hexagonal GaN, P-Ga pair (P_{N}–Ga_{i}), in its lowest form at each charge by DD-r2SCAN (remark: not checked against measurements) -> relaxation volume (charge +3, Fermi level at the valence band top) 28.1 Å³, relaxation volume (charge +3, Fermi level at the conduction band bottom) 46.2 Å³, slope of the formation energy with tensile biaxial strain in the (001) plane (charge +3, Fermi level at the valence band top) -627 meV/%, slope of the formation energy with tensile strain under uniaxial stress along [100] (charge +3, Fermi level at the valence band top, minimum over orientations) -223 meV/%, slope of the formation energy with tensile strain under uniaxial stress along [100] (charge +3, Fermi level at the valence band top, maximum over orientations) -205 meV/%
HfSiO4 (space group I41/amd), P-Y pair (P_{Si}–Y_{Hf}), in its lowest form at each charge by HSE (remark: not checked against measurements) -> relaxation volume (charge -2, Fermi level at the valence band top) 14.3 Å³, relaxation volume (charge -2, Fermi level at the conduction band bottom) 6.4 Å³, slope of the formation energy with tensile biaxial strain in the (001) plane (charge -2, Fermi level at the valence band top) -196 meV/%, slope of the formation energy with tensile strain under uniaxial stress along [100] (charge -2, Fermi level at the valence band top, minimum over orientations) -95 meV/%, slope of the formation energy with tensile strain under uniaxial stress along [100] (charge -2, Fermi level at the valence band top, maximum over orientations) -92 meV/%
quartz-type GeO2, F-Y pair (F_{O}–Y_{Ge}), in its lowest form at each charge by DD-r2SCAN (remark: not checked against measurements) -> relaxation volume (charge -2, Fermi level at the valence band top) 23.7 Å³, relaxation volume (charge -2, Fermi level at the conduction band bottom) 8.6 Å³, slope of the formation energy with tensile biaxial strain in the (001) plane (charge -2, Fermi level at the valence band top) -99 meV/%, slope of the formation energy with tensile strain under uniaxial stress along [100] (charge -2, Fermi level at the valence band top, minimum over orientations) -69 meV/%, slope of the formation energy with tensile strain under uniaxial stress along [100] (charge -2, Fermi level at the valence band top, maximum over orientations) 5 meV/%
Si2N2O (space group Cmc21), S interstitial (S_{i}), in the lowest form on its migration path by HSE (remark: a rival form or path lies close; not checked against measurements) -> relaxation volume (charge 0) 5.7 Å³
4H-SiC (space group P63mc), S-F pair (S_{C}–F_{i}), in its lowest form at each charge by HSE (remark: not checked against measurements) -> relaxation volume (charge 0) 17.5 Å³, slope of the formation energy with tensile biaxial strain in the (001) plane (charge 0) -451 meV/%, slope of the formation energy with tensile strain under uniaxial stress along [100] (charge 0, minimum over orientations) -180 meV/%, slope of the formation energy with tensile strain under uniaxial stress along [100] (charge 0, maximum over orientations) -175 meV/%
HfO2 (space group Pca21), S on O's site next to a vacancy of O, in the lowest form on its migration path by GGA-PBEsol (remark: a rival form or path lies close; not checked against measurements) -> relaxation volume (charge 0) 5.9 Å³
monoclinic ZrO2 (space group P21/c), Si on Zr's site next to Ti on Zr's site, in its lowest form at each charge by DD-r2SCAN (remark: not checked against measurements) -> relaxation volume (charge 0) -2.3 Å³, slope of the formation energy with tensile biaxial strain in the (001) plane (charge 0) 257 meV/%, slope of the formation energy with tensile strain under uniaxial stress along [100] (charge 0) 41 meV/%
α-quartz SiO2 (space group P3221), Sn-O pair (Sn_{Si}–O_{i}), in its lowest form at each charge by r²SCAN (remark: not checked against measurements) -> relaxation volume (charge +1, Fermi level at the valence band top) 24.9 Å³, relaxation volume (charge +1, Fermi level at the conduction band bottom) 39.8 Å³
c-In2O3, Zr-O pair (Zr_{In}–O_{i}), in its lowest form at each charge by HSE (remark: not checked against measurements) -> relaxation volume (charge +1, Fermi level at the valence band top) 7.1 Å³, relaxation volume (charge +1, Fermi level at the conduction band bottom) 13.1 Å³, slope of the formation energy with tensile biaxial strain in the (001) plane (charge +1, Fermi level at the valence band top, minimum over orientations) -96 meV/%, slope of the formation energy with tensile biaxial strain in the (001) plane (charge +1, Fermi level at the valence band top, maximum over orientations) -51 meV/%, slope of the formation energy with tensile strain under uniaxial stress along [110] (charge +1, Fermi level at the valence band top, minimum over orientations) -54 meV/%, slope of the formation energy with tensile strain under uniaxial stress along [110] (charge +1, Fermi level at the valence band top, maximum over orientations) -8 meV/%
zinc-blende GaAs (space group F-43m), Si on As's site next to a vacancy of As, in its lowest form at each charge by DD-r2SCAN (remark: the pair may not be bound) -> relaxation volume (charge -2, Fermi level at the valence band top) -25.7 Å³, relaxation volume (charge -2, Fermi level at the conduction band bottom) -62.2 Å³, slope of the formation energy with tensile biaxial strain in the (001) plane (charge -2, Fermi level at the valence band top, minimum over orientations) 40 meV/%, slope of the formation energy with tensile biaxial strain in the (001) plane (charge -2, Fermi level at the valence band top, maximum over orientations) 331 meV/%, slope of the formation energy with tensile strain under uniaxial stress along [110] (charge -2, Fermi level at the valence band top, minimum over orientations) 13 meV/%, slope of the formation energy with tensile strain under uniaxial stress along [110] (charge -2, Fermi level at the valence band top, maximum over orientations) 171 meV/%
α-Al2O3 (space group R-3c), C on O's site next to Zn on Al's site, in its lowest form at each charge by DD-r2SCAN (remark: not checked against measurements) -> relaxation volume (charge +2, Fermi level at the valence band top) 10.6 Å³, relaxation volume (charge +2, Fermi level at the conduction band bottom) 26.7 Å³
ZB InP, Pd incorporated on the In sublattice (Pd_{In}), in its lowest form at each charge by DD-r2SCAN (remark: the spin is unsure) -> relaxation volume (charge -1, Fermi level at the valence band top) -12.6 Å³, relaxation volume (charge -1, Fermi level at the conduction band bottom) -26.6 Å³, slope of the formation energy with tensile biaxial strain in the (001) plane (charge -1, Fermi level at the valence band top, minimum over orientations) 13 meV/%, slope of the formation energy with tensile biaxial strain in the (001) plane (charge -1, Fermi level at the valence band top, maximum over orientations) 70 meV/%, slope of the formation energy with tensile strain under uniaxial stress along [110] (charge -1, Fermi level at the valence band top, minimum over orientations) -29 meV/%, slope of the formation energy with tensile strain under uniaxial stress along [110] (charge -1, Fermi level at the valence band top, maximum over orientations) 41 meV/%
cubic Y2O3 (space group Ia-3), Ca on Y's site next to Ge on Y's site, in its lowest form at each charge by r²SCAN (remark: not checked against measurements) -> relaxation volume (charge 0) -7.8 Å³, slope of the formation energy with tensile biaxial strain in the (001) plane (charge 0, minimum over orientations) 23 meV/%, slope of the formation energy with tensile biaxial strain in the (001) plane (charge 0, maximum over orientations) 103 meV/%, slope of the formation energy with tensile strain under uniaxial stress along [110] (charge 0, minimum over orientations) -11 meV/%, slope of the formation energy with tensile strain under uniaxial stress along [110] (charge 0, maximum over orientations) 42 meV/%
tetragonal rutile SnO2, In-In pair (In_{Sn}–In_{Sn}), in its lowest form at each charge by HSE (remark: not checked against measurements) -> relaxation volume (charge -1, Fermi level at the valence band top) 10.0 Å³, relaxation volume (charge -1, Fermi level at the conduction band bottom) 1.2 Å³
C (space group Fd-3m), N on C's site next to Sn on C's site, in its lowest form at each charge by r²SCAN -> relaxation volume (charge -1, Fermi level at the valence band top) 18.8 Å³, relaxation volume (charge -1, Fermi level at the conduction band bottom) 18.0 Å³, slope of the formation energy with tensile biaxial strain in the (001) plane (charge -1, Fermi level at the valence band top, minimum over orientations) -1099 meV/%, slope of the formation energy with tensile biaxial strain in the (001) plane (charge -1, Fermi level at the valence band top, maximum over orientations) -645 meV/%, slope of the formation energy with tensile strain under uniaxial stress along [110] (charge -1, Fermi level at the valence band top, minimum over orientations) -645 meV/%, slope of the formation energy with tensile strain under uniaxial stress along [110] (charge -1, Fermi level at the valence band top, maximum over orientations) -237 meV/%
hexagonal La2O3 (space group P-3m1), F-Ge pair (F_{O}–Ge_{La}), in its lowest form at each charge by r²SCAN (remark: not checked against measurements) -> relaxation volume (charge 0) 4.0 Å³, slope of the formation energy with tensile biaxial strain in the (001) plane (charge 0) 36 meV/%, slope of the formation energy with tensile strain under uniaxial stress along [100] (charge 0, minimum over orientations) 7 meV/%, slope of the formation energy with tensile strain under uniaxial stress along [100] (charge 0, maximum over orientations) 7 meV/%